Relaxed structures from a DFT study of Ta at the Σ19 (331)[1-10] symmetric tilt grain boundary in fcc Cu

They can include metastable forms and reference structures, such as a clean host or a free molecule. Learned potentials proposed many of the starting structures, and made any amorphous part.

A periodic cell (Cu223Ta), relaxed in r2SCAN with the first 40 atoms held:
224
Lattice="10.1135 0 0 5.0567 11.0209 0 0 0 23.4153" pbc="T T T"
Cu 6.321 10.588 0.041
Cu 8.849 10.588 0.041
Cu 11.377 10.588 0.041
Cu 13.906 10.588 0.041
Cu 3.793 7.366 0.924
Cu 6.321 7.366 0.924
Cu 8.849 7.366 0.924
Cu 11.377 7.366 0.924
Cu 2.528 1.456 1.102
Cu 5.057 1.456 1.102
Cu 7.585 1.456 1.102
Cu 10.113 1.456 1.102
Cu 3.793 3.481 1.735
Cu 6.321 3.481 1.735
Cu 8.849 3.481 1.735
Cu 11.377 3.481 1.735
Cu 5.057 9.271 1.764
Cu 7.585 9.271 1.764
Cu 10.113 9.271 1.764
Cu 12.641 9.271 1.764
Cu 2.528 3.761 21.651
Cu 5.057 3.761 21.651
Cu 7.585 3.761 21.651
Cu 10.113 3.761 21.651
Cu 6.321 8.992 21.681
Cu 8.849 8.992 21.681
Cu 11.377 8.992 21.681
Cu 13.906 8.992 21.681
Cu 5.057 6.966 22.313
Cu 7.585 6.966 22.313
Cu 10.113 6.966 22.313
Cu 12.641 6.966 22.313
Cu 1.264 1.856 22.492
Cu 3.793 1.856 22.492
Cu 6.321 1.856 22.492
Cu 8.849 1.856 22.492
Cu 3.793 5.078 23.374
Cu 6.321 5.078 23.374
Cu 8.849 5.078 23.374
Cu 11.377 5.078 23.374
Cu 5.056 5.634 2.309
Cu 7.585 5.633 2.311
Cu 10.112 5.632 2.305
Cu 12.64 5.632 2.312
Cu 1.263 0.131 2.714
Cu 3.791 0.131 2.712
Cu 6.32 0.131 2.712
Cu 8.847 0.131 2.714
Cu 3.791 7.699 3.341
Cu 6.318 7.699 3.341
Cu 8.846 7.7 3.341
Cu 11.375 7.699 3.342
Cu 2.527 2.166 3.478
Cu 5.055 2.164 3.475
Cu 7.583 2.165 3.478
Cu 10.112 2.17 3.473
Cu 3.793 4.262 4.112
Cu 6.317 4.262 4.112
Cu 8.848 4.262 4.112
Cu 11.376 4.262 4.113
Cu 5.054 9.695 4.282
Cu 7.584 9.694 4.281
Cu 10.111 9.695 4.281
Cu 12.639 9.694 4.281
Cu 5.055 6.271 4.931
Cu 7.582 6.267 4.93
Cu 10.111 6.27 4.926
Cu 12.641 6.268 4.931
Cu 1.258 0.709 5.127
Cu 3.791 0.704 5.128
Cu 6.319 0.704 5.127
Cu 8.852 0.708 5.125
Cu 2.526 2.78 5.835
Cu 5.055 2.779 5.838
Cu 7.584 2.78 5.835
Cu 10.111 2.78 5.838
Cu 6.32 8.269 5.859
Cu 8.846 8.262 5.86
Cu 11.376 8.261 5.861
Cu 13.902 8.269 5.861
Cu 3.79 4.835 6.572
Cu 6.318 4.834 6.571
Cu 8.846 4.835 6.565
Cu 11.376 4.835 6.566
Cu 5.053 10.286 6.777
Cu 7.575 10.29 6.76
Cu 10.11 10.268 6.765
Cu 12.646 10.29 6.759
Cu 5.055 6.845 7.443
Cu 7.576 6.845 7.449
Cu 3.795 1.285 7.542
Cu 6.313 1.285 7.541
Cu 10.111 6.844 7.473
Cu 12.647 6.845 7.451
Cu 1.256 1.303 7.551
Cu 8.852 1.303 7.551
Cu 2.536 3.36 8.208
Cu 5.053 3.367 8.219
Cu 7.572 3.359 8.208
Cu 10.111 3.38 8.218
Cu 6.313 8.843 8.359
Cu 8.834 8.842 8.359
Cu 11.389 8.842 8.359
Cu 13.909 8.843 8.36
Cu 3.8 5.391 9.021
Cu 6.308 5.39 9.02
Cu 8.816 5.386 9.011
Cu 11.404 5.386 9.011
Cu 5.054 10.945 9.345
Cu 10.111 10.945 9.319
Cu 7.553 10.958 9.3
Cu 12.668 10.957 9.3
Cu 3.784 2.01 9.937
Cu 6.32 2.009 9.936
Cu 1.251 2.037 9.957
Cu 8.853 2.036 9.957
Cu 5.053 7.287 9.974
Cu 7.543 7.295 10.022
Cu 12.677 7.295 10.026
Ta 10.11 7.317 10.181
Cu 2.544 4.013 10.603
Cu 5.053 4.001 10.614
Cu 7.562 4.012 10.602
Cu 10.109 4.065 10.606
Cu 8.755 9.378 10.728
Cu 11.462 9.379 10.729
Cu 6.288 9.251 10.752
Cu 13.929 9.253 10.752
Cu 3.816 5.889 11.683
Cu 6.284 5.89 11.681
Cu 1.281 0.466 11.766
Cu 3.809 0.521 11.806
Cu 6.317 0.523 11.808
Cu 8.843 0.468 11.768
Cu 8.76 5.814 11.769
Cu 11.451 5.813 11.77
Cu 8.858 3.519 12.611
Cu 11.377 3.517 12.61
Cu 3.787 3.598 12.646
Cu 6.333 3.599 12.646
Cu 10.114 9.523 12.738
Cu 5.057 9.549 12.813
Cu 7.577 9.544 12.805
Cu 12.65 9.545 12.806
Cu 3.793 7.503 13.448
Cu 6.324 7.503 13.446
Cu 8.856 7.508 13.417
Cu 11.374 7.508 13.418
Cu 10.117 1.683 13.537
Cu 2.538 1.707 13.55
Cu 5.06 1.741 13.559
Cu 7.583 1.709 13.552
Cu 2.535 5.334 14.047
Cu 7.582 5.335 14.049
Cu 10.115 5.322 14.009
Cu 5.059 5.351 14.029
Cu 8.864 10.836 14.427
Cu 11.368 10.837 14.428
Cu 6.331 10.836 14.452
Cu 13.901 10.837 14.452
Cu 3.798 3.298 15.082
Cu 6.32 3.297 15.084
Cu 8.852 3.293 15.061
Cu 11.379 3.293 15.06
Cu 5.06 8.824 15.194
Cu 7.594 8.822 15.19
Cu 10.117 8.825 15.169
Cu 12.639 8.823 15.191
Cu 3.793 6.743 15.83
Cu 6.325 6.743 15.83
Cu 8.854 6.742 15.813
Cu 11.378 6.742 15.813
Cu 2.533 1.29 16.017
Cu 5.058 1.282 16.023
Cu 7.583 1.289 16.019
Cu 10.115 1.288 16.017
Cu 2.528 4.739 16.643
Cu 5.059 4.744 16.643
Cu 7.589 4.739 16.644
Cu 10.116 4.739 16.627
Cu 6.323 10.294 16.869
Cu 8.849 10.292 16.859
Cu 11.379 10.292 16.86
Cu 13.907 10.294 16.869
Cu 1.265 2.736 17.571
Cu 3.795 2.736 17.577
Cu 6.32 2.735 17.578
Cu 8.851 2.735 17.572
Cu 5.058 8.239 17.563
Cu 7.587 8.237 17.564
Cu 10.114 8.239 17.552
Cu 12.642 8.238 17.565
Cu 3.792 6.187 18.277
Cu 6.323 6.187 18.277
Cu 8.851 6.186 18.271
Cu 11.377 6.187 18.27
Cu 2.529 0.731 18.506
Cu 5.057 0.727 18.507
Cu 7.585 0.731 18.507
Cu 10.114 0.731 18.509
Cu 2.529 4.173 19.139
Cu 5.057 4.175 19.14
Cu 7.585 4.173 19.139
Cu 10.114 4.175 19.133
Cu 6.32 9.741 19.305
Cu 8.849 9.74 19.3
Cu 11.377 9.739 19.301
Cu 13.905 9.74 19.305
Cu 5.056 7.657 19.934
Cu 7.586 7.657 19.935
Cu 10.113 7.657 19.93
Cu 12.64 7.657 19.935
Cu 1.264 2.183 20.079
Cu 3.794 2.181 20.08
Cu 6.32 2.18 20.081
Cu 8.849 2.182 20.08
Cu 3.791 5.636 20.703
Cu 6.322 5.637 20.703
Cu 8.849 5.636 20.701
Cu 11.376 5.636 20.7
Cu 2.528 0.117 21.102
Cu 5.057 0.115 21.105
Cu 7.586 0.116 21.105
Cu 10.114 0.116 21.106

A periodic cell (Cu223Ta), relaxed in r2SCAN with the first 40 atoms held:
224
Lattice="10.1135 0 0 5.0567 11.0209 0 0 0 23.4153" pbc="T T T"
Cu 6.321 10.588 0.041
Cu 8.849 10.588 0.041
Cu 11.377 10.588 0.041
Cu 13.906 10.588 0.041
Cu 3.793 7.366 0.924
Cu 6.321 7.366 0.924
Cu 8.849 7.366 0.924
Cu 11.377 7.366 0.924
Cu 2.528 1.456 1.102
Cu 5.057 1.456 1.102
Cu 7.585 1.456 1.102
Cu 10.113 1.456 1.102
Cu 3.793 3.481 1.735
Cu 6.321 3.481 1.735
Cu 8.849 3.481 1.735
Cu 11.377 3.481 1.735
Cu 5.057 9.271 1.764
Cu 7.585 9.271 1.764
Cu 10.113 9.271 1.764
Cu 12.641 9.271 1.764
Cu 2.528 3.761 21.651
Cu 5.057 3.761 21.651
Cu 7.585 3.761 21.651
Cu 10.113 3.761 21.651
Cu 6.321 8.992 21.681
Cu 8.849 8.992 21.681
Cu 11.377 8.992 21.681
Cu 13.906 8.992 21.681
Cu 5.057 6.966 22.313
Cu 7.585 6.966 22.313
Cu 10.113 6.966 22.313
Cu 12.641 6.966 22.313
Cu 1.264 1.856 22.492
Cu 3.793 1.856 22.492
Cu 6.321 1.856 22.492
Cu 8.849 1.856 22.492
Cu 3.793 5.078 23.374
Cu 6.321 5.078 23.374
Cu 8.849 5.078 23.374
Cu 11.377 5.078 23.374
Cu 5.056 5.626 2.311
Cu 7.583 5.629 2.307
Cu 10.112 5.631 2.305
Cu 12.642 5.629 2.306
Cu 1.264 0.126 2.714
Cu 3.793 0.132 2.718
Cu 6.317 0.131 2.718
Cu 8.846 0.127 2.714
Cu 3.796 7.701 3.329
Cu 6.313 7.701 3.33
Cu 8.846 7.699 3.335
Cu 11.376 7.698 3.335
Cu 10.111 2.148 3.449
Cu 2.529 2.153 3.491
Cu 5.056 2.157 3.492
Cu 7.581 2.153 3.491
Cu 3.789 4.243 4.122
Cu 6.319 4.243 4.121
Cu 8.84 4.248 4.101
Cu 11.383 4.247 4.102
Cu 5.054 9.686 4.278
Cu 7.586 9.69 4.277
Cu 10.111 9.691 4.283
Cu 12.637 9.689 4.277
Cu 10.111 6.247 4.901
Cu 5.054 6.259 4.918
Cu 7.571 6.269 4.902
Cu 12.651 6.269 4.902
Cu 1.264 0.679 5.137
Cu 8.845 0.679 5.137
Cu 3.791 0.688 5.151
Cu 6.318 0.687 5.151
Cu 10.11 2.747 5.78
Cu 8.854 8.242 5.845
Cu 11.368 8.242 5.844
Cu 6.32 8.261 5.847
Cu 13.902 8.261 5.846
Cu 2.52 2.747 5.87
Cu 5.054 2.75 5.863
Cu 7.588 2.747 5.869
Cu 8.825 4.836 6.542
Cu 11.397 4.837 6.543
Cu 3.797 4.822 6.563
Cu 6.309 4.822 6.563
Cu 7.602 10.232 6.771
Cu 10.11 10.249 6.789
Cu 12.619 10.232 6.77
Cu 5.054 10.252 6.775
Cu 5.054 6.848 7.425
Cu 7.574 6.844 7.425
Cu 10.111 6.83 7.428
Cu 12.649 6.845 7.426
Cu 1.298 1.198 7.59
Cu 3.803 1.241 7.6
Cu 6.303 1.239 7.601
Cu 8.806 1.197 7.591
Cu 2.579 3.343 8.242
Cu 5.053 3.349 8.229
Cu 7.527 3.344 8.239
Ta 10.109 3.317 8.259
Cu 6.319 8.84 8.371
Cu 8.848 8.82 8.379
Cu 11.375 8.82 8.379
Cu 13.904 8.841 8.372
Cu 3.8 5.394 8.998
Cu 6.307 5.393 8.997
Cu 8.82 5.424 9.019
Cu 11.402 5.423 9.019
Cu 5.052 10.918 9.409
Cu 7.592 10.888 9.412
Cu 10.109 10.883 9.411
Cu 12.626 10.888 9.412
Cu 3.807 2.013 9.992
Cu 6.297 2.014 9.992
Cu 5.053 7.273 9.952
Cu 7.559 7.285 9.967
Cu 10.109 7.265 9.967
Cu 12.658 7.286 9.967
Cu 1.308 1.998 10.068
Cu 8.795 1.998 10.068
Cu 2.527 4.056 10.616
Cu 5.052 4.051 10.606
Cu 7.578 4.056 10.614
Cu 10.111 4.089 10.681
Cu 6.302 9.187 10.789
Cu 8.843 9.16 10.797
Cu 11.37 9.159 10.799
Cu 13.911 9.186 10.791
Cu 3.793 5.937 11.673
Cu 6.308 5.936 11.672
Cu 8.829 5.958 11.686
Cu 11.386 5.959 11.688
Cu 1.256 0.396 11.822
Cu 3.781 0.417 11.768
Cu 6.335 0.417 11.767
Cu 8.861 0.396 11.822
Cu 3.8 3.649 12.638
Cu 6.317 3.648 12.637
Cu 8.836 3.654 12.66
Cu 11.393 3.655 12.662
Cu 5.055 9.511 12.834
Cu 7.583 9.53 12.825
Cu 10.111 9.55 12.824
Cu 12.641 9.53 12.826
Cu 2.534 1.747 13.489
Cu 5.058 1.739 13.482
Cu 7.583 1.746 13.488
Cu 10.115 1.757 13.505
Cu 3.789 7.51 13.467
Cu 6.323 7.51 13.467
Cu 8.853 7.528 13.473
Cu 11.373 7.529 13.474
Cu 2.531 5.377 14.037
Cu 5.057 5.374 14.042
Cu 7.583 5.377 14.038
Cu 10.113 5.379 14.028
Cu 6.319 10.879 14.434
Cu 8.848 10.877 14.432
Cu 11.38 10.877 14.432
Cu 13.909 10.878 14.434
Cu 3.796 3.31 15.058
Cu 6.32 3.31 15.057
Cu 8.849 3.31 15.069
Cu 11.38 3.31 15.07
Cu 5.058 8.853 15.211
Cu 7.584 8.856 15.205
Cu 10.114 8.857 15.212
Cu 12.646 8.856 15.207
Cu 3.792 6.765 15.841
Cu 6.323 6.765 15.841
Cu 8.849 6.764 15.839
Cu 11.379 6.765 15.84
Cu 2.529 1.315 16
Cu 5.057 1.314 15.997
Cu 7.585 1.313 16.001
Cu 10.113 1.313 16.009
Cu 2.531 4.752 16.637
Cu 5.058 4.752 16.639
Cu 7.584 4.751 16.638
Cu 10.114 4.755 16.637
Cu 6.322 10.322 16.866
Cu 8.849 10.322 16.864
Cu 11.377 10.322 16.864
Cu 13.906 10.322 16.866
Cu 1.264 2.748 17.572
Cu 3.794 2.746 17.568
Cu 6.319 2.746 17.568
Cu 8.849 2.748 17.572
Cu 5.057 8.26 17.574
Cu 7.586 8.261 17.57
Cu 10.113 8.259 17.575
Cu 12.641 8.261 17.571
Cu 3.792 6.198 18.277
Cu 6.322 6.199 18.278
Cu 8.849 6.198 18.277
Cu 11.378 6.198 18.277
Cu 2.528 0.746 18.504
Cu 5.056 0.744 18.503
Cu 7.584 0.745 18.505
Cu 10.113 0.744 18.508
Cu 2.529 4.181 19.136
Cu 5.057 4.181 19.136
Cu 7.584 4.181 19.136
Cu 10.113 4.182 19.136
Cu 6.321 9.754 19.306
Cu 8.848 9.754 19.306
Cu 11.377 9.754 19.306
Cu 13.905 9.754 19.306
Cu 5.056 7.664 19.937
Cu 7.584 7.664 19.936
Cu 10.112 7.663 19.938
Cu 12.641 7.664 19.936
Cu 1.264 2.188 20.08
Cu 3.793 2.189 20.079
Cu 6.319 2.188 20.079
Cu 8.849 2.188 20.081
Cu 3.792 5.639 20.702
Cu 6.32 5.639 20.702
Cu 8.848 5.639 20.702
Cu 11.377 5.639 20.702
Cu 2.528 0.121 21.106
Cu 5.056 0.119 21.105
Cu 7.585 0.12 21.106
Cu 10.113 0.119 21.11

A periodic cell (Cu223Ta), relaxed in r2SCAN with the first 40 atoms held:
224
Lattice="10.1135 0 0 5.0567 11.0209 0 0 0 23.4153" pbc="T T T"
Cu 6.321 10.588 0.041
Cu 8.849 10.588 0.041
Cu 11.377 10.588 0.041
Cu 13.906 10.588 0.041
Cu 3.793 7.366 0.924
Cu 6.321 7.366 0.924
Cu 8.849 7.366 0.924
Cu 11.377 7.366 0.924
Cu 2.528 1.456 1.102
Cu 5.057 1.456 1.102
Cu 7.585 1.456 1.102
Cu 10.113 1.456 1.102
Cu 3.793 3.481 1.735
Cu 6.321 3.481 1.735
Cu 8.849 3.481 1.735
Cu 11.377 3.481 1.735
Cu 5.057 9.271 1.764
Cu 7.585 9.271 1.764
Cu 10.113 9.271 1.764
Cu 12.641 9.271 1.764
Cu 2.528 3.761 21.651
Cu 5.057 3.761 21.651
Cu 7.585 3.761 21.651
Cu 10.113 3.761 21.651
Cu 6.321 8.992 21.681
Cu 8.849 8.992 21.681
Cu 11.377 8.992 21.681
Cu 13.906 8.992 21.681
Cu 5.057 6.966 22.313
Cu 7.585 6.966 22.313
Cu 10.113 6.966 22.313
Cu 12.641 6.966 22.313
Cu 1.264 1.856 22.492
Cu 3.793 1.856 22.492
Cu 6.321 1.856 22.492
Cu 8.849 1.856 22.492
Cu 3.793 5.078 23.374
Cu 6.321 5.078 23.374
Cu 8.849 5.078 23.374
Cu 11.377 5.078 23.374
Cu 5.058 5.625 2.313
Cu 7.583 5.625 2.313
Cu 10.111 5.628 2.306
Cu 12.643 5.628 2.307
Cu 1.263 0.131 2.701
Cu 3.792 0.127 2.713
Cu 6.319 0.126 2.713
Cu 8.847 0.127 2.713
Cu 3.793 7.689 3.336
Cu 6.319 7.685 3.339
Cu 8.845 7.689 3.335
Cu 11.376 7.694 3.333
Cu 2.526 2.153 3.477
Cu 5.058 2.155 3.481
Cu 7.581 2.155 3.481
Cu 10.112 2.154 3.477
Cu 3.793 4.239 4.121
Cu 6.32 4.244 4.125
Cu 8.846 4.239 4.121
Cu 11.377 4.244 4.087
Cu 5.063 9.687 4.266
Cu 7.575 9.687 4.267
Cu 10.11 9.683 4.277
Cu 12.642 9.683 4.277
Cu 5.054 6.248 4.93
Cu 7.585 6.248 4.93
Cu 10.107 6.248 4.905
Cu 12.646 6.247 4.907
Cu 1.263 0.677 5.125
Cu 3.793 0.682 5.128
Cu 6.319 0.683 5.135
Cu 8.847 0.682 5.128
Cu 2.529 2.743 5.835
Cu 10.11 2.744 5.835
Cu 11.376 8.236 5.836
Cu 3.809 8.262 5.835
Cu 8.831 8.262 5.835
Cu 5.055 2.751 5.851
Cu 7.584 2.75 5.851
Cu 6.319 8.247 5.853
Cu 11.375 4.794 6.523
Cu 3.79 4.808 6.584
Cu 6.32 4.81 6.58
Cu 8.849 4.809 6.583
Cu 10.121 10.235 6.768
Cu 12.631 10.234 6.767
Cu 5.054 10.252 6.765
Cu 7.585 10.251 6.766
Cu 5.064 6.823 7.443
Cu 7.575 6.823 7.443
Cu 10.084 6.841 7.402
Cu 12.671 6.842 7.404
Cu 1.262 1.242 7.545
Cu 3.81 1.226 7.547
Cu 8.828 1.226 7.547
Cu 6.318 1.244 7.568
Cu 2.56 3.294 8.209
Cu 5.069 3.337 8.227
Cu 7.569 3.336 8.228
Cu 10.076 3.295 8.209
Cu 6.32 8.822 8.362
Cu 8.842 8.819 8.364
Cu 11.377 8.793 8.368
Cu 13.913 8.82 8.364
Cu 3.832 5.365 9.049
Cu 6.319 5.367 9.035
Cu 8.807 5.367 9.047
Ta 11.376 5.359 9.063
Cu 5.056 10.886 9.343
Cu 7.58 10.886 9.343
Cu 10.114 10.871 9.351
Cu 12.636 10.871 9.351
Cu 1.26 1.966 9.924
Cu 3.813 1.957 9.923
Cu 6.318 1.97 9.948
Cu 8.822 1.957 9.925
Cu 5.062 7.281 9.978
Cu 7.572 7.28 9.979
Cu 10.073 7.325 10.018
Cu 12.679 7.325 10.016
Cu 5.064 3.971 10.638
Cu 7.572 3.973 10.637
Cu 2.563 3.897 10.681
Cu 10.073 3.9 10.681
Cu 6.316 9.203 10.776
Cu 8.814 9.245 10.776
Cu 11.372 9.218 10.779
Cu 13.931 9.246 10.777
Cu 3.785 5.893 11.669
Cu 6.315 5.907 11.665
Cu 8.846 5.894 11.67
Cu 11.375 5.891 11.693
Cu 1.266 0.445 11.769
Cu 6.323 0.442 11.78
Cu 3.791 0.469 11.78
Cu 8.854 0.469 11.783
Cu 3.822 3.67 12.715
Cu 6.324 3.664 12.682
Cu 8.824 3.671 12.716
Cu 11.379 3.667 12.7
Cu 5.058 9.557 12.818
Cu 7.581 9.557 12.817
Cu 10.102 9.559 12.807
Cu 12.65 9.559 12.807
Cu 3.794 7.524 13.437
Cu 6.32 7.527 13.435
Cu 8.847 7.525 13.436
Cu 11.377 7.536 13.445
Cu 2.531 1.758 13.5
Cu 5.062 1.75 13.506
Cu 7.582 1.75 13.508
Cu 10.114 1.758 13.501
Cu 2.529 5.398 14.065
Cu 5.06 5.401 14.055
Cu 7.583 5.402 14.055
Cu 10.113 5.398 14.065
Cu 6.322 10.887 14.431
Cu 8.848 10.885 14.433
Cu 11.378 10.877 14.425
Cu 13.909 10.884 14.433
Cu 3.791 3.315 15.097
Cu 6.322 3.318 15.084
Cu 8.852 3.315 15.097
Cu 11.378 3.317 15.089
Cu 5.06 8.857 15.194
Cu 7.585 8.857 15.194
Cu 10.113 8.859 15.19
Cu 12.645 8.859 15.191
Cu 3.795 6.78 15.84
Cu 6.322 6.779 15.838
Cu 8.849 6.78 15.839
Cu 11.378 6.779 15.841
Cu 2.528 1.315 16.009
Cu 5.057 1.313 16.007
Cu 7.586 1.312 16.008
Cu 10.114 1.314 16.009
Cu 5.057 4.766 16.648
Cu 7.586 4.767 16.647
Cu 2.53 4.766 16.655
Cu 10.114 4.766 16.655
Cu 6.322 10.321 16.86
Cu 8.849 10.319 16.861
Cu 11.378 10.321 16.856
Cu 13.907 10.319 16.862
Cu 3.793 2.749 17.578
Cu 8.849 2.748 17.579
Cu 1.264 2.752 17.576
Cu 6.321 2.75 17.576
Cu 5.058 8.264 17.569
Cu 7.584 8.264 17.569
Cu 10.114 8.266 17.566
Cu 12.641 8.266 17.565
Cu 3.793 6.208 18.282
Cu 6.321 6.205 18.281
Cu 8.849 6.208 18.281
Cu 11.378 6.207 18.283
Cu 2.528 0.744 18.504
Cu 5.057 0.744 18.504
Cu 7.584 0.744 18.504
Cu 10.113 0.744 18.504
Cu 2.529 4.185 19.143
Cu 5.056 4.185 19.139
Cu 7.585 4.185 19.139
Cu 10.113 4.185 19.143
Cu 6.321 9.755 19.304
Cu 8.848 9.754 19.304
Cu 11.377 9.754 19.302
Cu 13.906 9.754 19.305
Cu 5.056 7.667 19.937
Cu 7.583 7.667 19.937
Cu 10.112 7.668 19.936
Cu 12.641 7.668 19.936
Cu 1.264 2.188 20.079
Cu 3.792 2.188 20.08
Cu 6.321 2.189 20.082
Cu 8.85 2.187 20.081
Cu 3.792 5.641 20.704
Cu 6.32 5.641 20.704
Cu 8.848 5.642 20.704
Cu 11.377 5.642 20.704
Cu 2.528 0.119 21.105
Cu 5.056 0.119 21.106
Cu 7.585 0.119 21.105
Cu 10.114 0.119 21.105

A slab (Cu223Ta), relaxed in r2SCAN with the first 40 atoms held:
224
Lattice="10.1135 0 0 5.0567 11.0209 0 0 0 35.09" pbc="T T F"
Cu 2.552 3.727 16.193
Cu 5.08 3.727 16.193
Cu 7.609 3.727 16.193
Cu 10.136 3.727 16.193
Cu 6.344 9.017 16.222
Cu 8.873 9.017 16.222
Cu 11.401 9.017 16.222
Cu 13.929 9.017 16.222
Cu 5.08 7.002 16.866
Cu 7.609 7.002 16.866
Cu 10.136 7.002 16.866
Cu 12.665 7.002 16.866
Cu 1.288 1.802 16.977
Cu 3.816 1.802 16.977
Cu 6.344 1.802 16.977
Cu 8.873 1.802 16.977
Cu 3.816 5.092 17.889
Cu 6.344 5.092 17.889
Cu 8.873 5.092 17.889
Cu 11.401 5.092 17.889
Cu 6.344 10.6 18.014
Cu 8.873 10.6 18.014
Cu 11.401 10.6 18.014
Cu 13.929 10.6 18.014
Cu 3.816 7.354 18.901
Cu 6.344 7.354 18.901
Cu 8.873 7.354 18.901
Cu 11.401 7.354 18.901
Cu 2.552 1.525 19.023
Cu 5.08 1.525 19.023
Cu 7.609 1.525 19.023
Cu 10.136 1.525 19.023
Cu 3.816 3.534 19.698
Cu 6.344 3.534 19.698
Cu 8.873 3.534 19.698
Cu 11.401 3.534 19.698
Cu 5.08 9.261 19.727
Cu 7.609 9.261 19.727
Cu 10.136 9.261 19.727
Cu 12.665 9.261 19.727
Cu 5.085 5.949 6.24
Cu 1.298 0.449 6.454
Cu 8.872 0.448 6.454
Cu 3.827 0.467 6.456
Cu 6.344 0.465 6.455
Cu 7.598 5.898 6.499
Cu 10.142 5.924 6.477
Cu 12.688 5.895 6.499
Cu 3.803 3.803 6.975
Cu 6.368 3.806 6.976
Cu 8.897 3.89 7.157
Cu 11.387 3.889 7.156
Cu 5.086 9.477 7.151
Cu 7.634 9.483 7.163
Cu 10.141 9.46 7.166
Cu 12.649 9.483 7.164
Cu 3.808 7.496 7.898
Cu 6.36 7.496 7.897
Cu 8.883 7.458 7.943
Cu 11.4 7.458 7.943
Cu 2.543 1.913 7.964
Cu 5.085 1.922 7.97
Cu 7.626 1.913 7.963
Cu 10.141 1.904 7.957
Ta 5.084 5.328 8.617
Cu 2.505 5.351 8.834
Cu 7.662 5.353 8.834
Cu 10.14 5.371 8.826
Cu 6.347 10.879 8.835
Cu 8.878 10.896 8.839
Cu 11.402 10.896 8.839
Cu 13.933 10.88 8.835
Cu 3.793 3.284 9.624
Cu 6.373 3.284 9.625
Cu 8.887 3.299 9.627
Cu 11.391 3.299 9.626
Cu 5.082 8.851 9.63
Cu 7.614 8.858 9.629
Cu 10.139 8.866 9.639
Cu 12.665 8.858 9.63
Cu 3.809 6.826 10.426
Cu 6.356 6.826 10.426
Cu 8.883 6.837 10.44
Cu 11.396 6.837 10.44
Cu 2.542 1.275 10.474
Cu 5.083 1.29 10.473
Cu 7.624 1.275 10.475
Cu 10.14 1.283 10.46
Cu 2.554 4.756 11.244
Cu 5.083 4.755 11.239
Cu 7.612 4.756 11.245
Cu 10.14 4.765 11.238
Cu 6.34 10.292 11.307
Cu 8.873 10.306 11.307
Cu 11.406 10.306 11.308
Cu 13.94 10.292 11.308
Cu 1.29 2.72 12.09
Cu 3.817 2.716 12.096
Cu 6.348 2.717 12.097
Cu 8.876 2.719 12.09
Cu 5.083 8.274 12.095
Cu 7.616 8.297 12.099
Cu 10.14 8.294 12.099
Cu 12.663 8.298 12.099
Cu 3.817 6.219 12.854
Cu 6.349 6.219 12.855
Cu 8.874 6.222 12.854
Cu 11.407 6.222 12.855
Cu 2.552 0.712 12.978
Cu 5.083 0.708 12.976
Cu 7.614 0.712 12.978
Cu 10.14 0.714 12.97
Cu 2.555 4.171 13.688
Cu 5.084 4.173 13.695
Cu 7.612 4.171 13.687
Cu 10.14 4.177 13.682
Cu 6.347 9.747 13.805
Cu 13.933 9.746 13.806
Cu 8.879 9.751 13.814
Cu 11.401 9.75 13.815
Cu 5.084 7.679 14.486
Cu 7.612 7.678 14.486
Cu 10.141 7.676 14.486
Cu 12.67 7.677 14.486
Cu 1.289 2.162 14.576
Cu 3.821 2.158 14.576
Cu 6.349 2.159 14.575
Cu 8.879 2.162 14.576
Cu 3.818 5.636 15.269
Cu 6.347 5.637 15.27
Cu 8.875 5.635 15.271
Cu 11.402 5.634 15.271
Cu 2.553 0.103 15.587
Cu 5.082 0.105 15.598
Cu 7.611 0.102 15.591
Cu 10.139 0.101 15.589
Cu 5.08 5.649 20.299
Cu 7.609 5.649 20.299
Cu 10.137 5.649 20.299
Cu 12.665 5.649 20.299
Cu 1.289 0.157 20.623
Cu 3.817 0.157 20.625
Cu 6.344 0.157 20.624
Cu 8.872 0.157 20.623
Cu 3.813 7.695 21.319
Cu 6.342 7.695 21.319
Cu 8.87 7.695 21.319
Cu 11.399 7.695 21.319
Cu 2.551 2.192 21.416
Cu 5.078 2.192 21.416
Cu 7.606 2.192 21.415
Cu 10.135 2.192 21.415
Cu 3.813 4.27 22.094
Cu 6.342 4.27 22.094
Cu 8.87 4.269 22.094
Cu 11.399 4.269 22.095
Cu 5.078 9.71 22.215
Cu 7.607 9.71 22.215
Cu 10.135 9.71 22.216
Cu 12.663 9.71 22.215
Cu 5.078 6.258 22.92
Cu 7.606 6.258 22.921
Cu 10.135 6.257 22.92
Cu 12.663 6.258 22.921
Cu 1.286 0.733 23.04
Cu 3.814 0.733 23.042
Cu 6.343 0.733 23.042
Cu 8.871 0.733 23.041
Cu 2.552 2.803 23.804
Cu 5.08 2.804 23.803
Cu 7.607 2.803 23.804
Cu 10.136 2.804 23.803
Cu 3.815 8.26 23.814
Cu 6.343 8.26 23.814
Cu 8.872 8.259 23.815
Cu 11.4 8.259 23.815
Cu 3.814 4.83 24.587
Cu 6.343 4.83 24.587
Cu 8.871 4.83 24.587
Cu 11.4 4.83 24.587
Cu 5.079 10.302 24.664
Cu 7.607 10.301 24.664
Cu 10.135 10.301 24.665
Cu 12.664 10.301 24.664
Cu 5.079 6.824 25.436
Cu 7.608 6.824 25.436
Cu 10.136 6.823 25.436
Cu 12.665 6.824 25.436
Cu 1.287 1.327 25.457
Cu 3.816 1.327 25.458
Cu 6.344 1.327 25.458
Cu 8.872 1.327 25.457
Cu 2.551 3.383 26.228
Cu 5.079 3.383 26.228
Cu 7.607 3.383 26.229
Cu 10.136 3.383 26.228
Cu 6.343 8.856 26.263
Cu 8.872 8.855 26.263
Cu 11.4 8.855 26.263
Cu 13.929 8.856 26.263
Cu 3.815 5.426 27.103
Cu 6.344 5.426 27.103
Cu 8.871 5.426 27.104
Cu 11.4 5.426 27.104
Cu 5.08 10.937 27.141
Cu 7.609 10.936 27.14
Cu 10.137 10.936 27.141
Cu 12.665 10.936 27.14
Cu 1.287 1.922 27.894
Cu 3.816 1.922 27.895
Cu 6.344 1.922 27.895
Cu 8.872 1.922 27.894
Cu 5.08 7.402 27.911
Cu 7.608 7.402 27.911
Cu 10.137 7.402 27.911
Cu 12.665 7.402 27.911
Cu 2.551 3.932 28.594
Cu 5.08 3.932 28.594
Cu 7.608 3.932 28.595
Cu 10.137 3.932 28.594
Cu 6.346 9.417 28.613
Cu 8.874 9.417 28.614
Cu 11.402 9.417 28.614
Cu 13.931 9.417 28.613
